Ca1 O7 V2 Zn1 (C2, #5) / DFT (PBEsol) / formation energy: -2.4 eV per atom
Au2 Cu1 Sn1 (Fm-3m, #225) / DFT (r2SCAN) (remark: without LO-TO splitting) / highest zone-center phonon: 118 cm⁻¹